Compound; Symmetry; System; Method; Remark; Result; expt.
W₂S₃; P2₁/m, No. 11; (001) biaxial strain, ε = +1%; HSE; -; density of states within about 0.2 eV of the Fermi level 0.150 states/eV per atom; -
Ba₂CdOsO₆; Fm3̄m, No. 225; -; r²SCAN; -; net moment 0.20 μB/atom; -
MnFeAu₄Pd₃; P1̄, No. 2; P1̄ ordering, 100% unlike pairs; HSE; doubtful: it includes the strain energy of another functional's geometry; energy relative to the Cm order -0.385 meV/atom; -
As₃N₅; C2/c, No. 15; -; HSE12; -; calculated band gap 3.76 eV; -
K₂TeF₂Cl₄; I4/mmm, No. 139; -; DD-RSH-CAM; -; calculated smallest direct gap 5.334 eV; -
InGa₂Te₃; C2/m, No. 12; -; PBEsol+D3; doubtful: it includes the strain energy of another functional's geometry; energy of formation -0.29 eV/atom; -
HgZn₃S₄; Amm2, No. 38; Imm2 ordered phase; PET-OMAD-S (machine-learned potential); -; energy relative to the P-43m order 7.438 meV/atom; -
B7AlAs2Sb6; Pm; -; r²SCAN; doubtful: the gap is so narrow that the bands may be crossed or inverted; calculated smallest direct gap 0.116 eV; -
brookite TiO₂; Pbca, No. 61; -; r²SCAN; -; mean electron mass 1.36 m_e; TiO2 (anatase, I41/amd): electron mass 1 m_e (smallest effective mass, slightly oxygen-deficient)
Y₂S₃; Fddd, No. 70; (001) biaxial strain, ε = -1%; CHGNet 0.3.0 (machine-learned potential); -; "energy relative to the unstrained cell 0.814 meV/atom; mean in-plane stress, positive in tension -0.505 GPa"; -
In₂ScPd₃; P4/mmm, No. 123; -; r²SCAN; -; energy of formation -0.72 eV/atom; -
TiNi₃SiGe; P6̄m2, No. 187; at p = 2 GPa; LDA; -; density of states within about 0.2 eV of the Fermi level 0.710 states/eV per atom; -
Al₃GaO₄; C2, No. 5; (001) biaxial strain, ε∥ = +2%, ε⊥ = 0; vdW-DF3-opt2; doubtful; mean electron mass 0.95 m_e; -
TaPd8; I4/mmm; -; HSE; -; lowest optical phonon at the zone centre (negative if imaginary) 91.13 cm⁻¹; -
Ca₃VN₃; Cmcm, No. 63; -; r²SCAN; -; energy of formation -1.29 eV/atom; -
HfPdCdAl; F-43m; -; MS-PBEl; -; volume 17.6 Å³/atom; -
ZrV2C2; Immm; on the lattice of ZrNb2C2; r2SCAN+SOC; -; density of states within about 0.2 eV of the Fermi level 0.448 states/eV per atom; -
NaNbO3; Pm-3m; -; HSE; -; "lattice constant a 3.932 Å; density 4.475 g/cm³; mean distance to the nearest neighbour 2.129 Å; shortest distance from Na to its first shell of neighbours 2.781 Å; longest distance from Na to its first shell of neighbours 2.781 Å"; "a = 3.949 Å (cubic perovskite); NaNbO3 (natroniobite): density 4.4 g/cm³ (natural mineral)"
YTiAu₆; P1, No. 1; -; GGA-PBEsol; -; volume 17.8 Å³/atom; -
Bi₂Ge₃O₉; P6₃/m, No. 176; (112̄0) biaxial strain, ε = -2.4%; HSE06+D3(BJ); -; calculated smallest direct gap 4.449 eV; -
PdHgIn₄; P4/mmm, No. 123; -; GGA-PBEsol; -; "density 8.907 g/cm³; mean distance to the nearest neighbour 2.800 Å; lattice constant a 4.583 Å; lattice constant c 6.801 Å; mean distance from the Hg site to its 8 nearest neighbours 2.940 Å"; -
Co2PbF10; C2; -; PBE+U; -; largest spin moment on one atom 3.190 μB; -
Ca₃PClBr₂; P4/mmm, No. 123; -; r²SCAN; -; calculated band gap 2.03 eV; -
Ni₇Ag₂; P6̄2m, No. 189; constrained to the Ni₇Cu₂ lattice; EAM (force field); -; "shear modulus (Hill average) 32.75 GPa; Young's modulus (Hill average) 93.33 GPa; elastic constant C11 284.0 GPa; elastic constant C12 200.0 GPa; elastic constant C13 126.4 GPa; elastic constant C33 392.4 GPa"; -